Simulation summary

A nearest-neighbor Mg_C–V_C pair in cubic diamond (C) (charge -3, spin 1/2, about Ci symmetry, nucleus: C with 4 C at 1.53 to 1.55 Å, 4.45 Å from the atom with the most spin, mean of 2 alike) was studied in DFT-HSE06, where its isotropic ¹³C hyperfine coupling constant equals 8.98 MHz, its axial component b of the carbon-13 hyperfine tensor (A∥ = a + 2b) equals 1.42 MHz, its Voronoi spin population of the atom equals 0.010 electrons, its s-orbital spin population in the atom's PAW sphere equals 0.001 electrons and its integrated p spin density inside the atomic PAW sphere equals 0.007 electrons.
Within PBEsol on HSE06 geometries, Cl on C's site next to Ga on Si's site in 4H-SiC (space group P63mc) (4H polytype, charge -1, spin 1/2, on the hexagonal site of C and the hexagonal site of Si, about C1 symmetry, nucleus: C with 4 Si at 1.83 to 1.89 Å, 1.83 Å from the atom with the most spin) is found to have an isotropic ¹³C hyperfine coupling constant of 17.6 MHz, an axial component b of the carbon-13 hyperfine tensor (A∥ = a + 2b) of 2.43 MHz and a Voronoi spin population of the atom of 0.030 electrons.